DFT results

PBEsol on HSE06 geometries run on rutile O2Ti [P4_2/mnm, tetragonal], pair made of hydrogen at an interstitial site and gallium substituting for titanium, charge -1, spin 1/2, about C1 symmetry, nucleus: Ti with 6 O at 1.86 to 2.05 Å, 2.88 Å from the atom with the most spin (remark: not checked against measurements) finished: CQ(⁴⁷Ti) = 20.8 MHz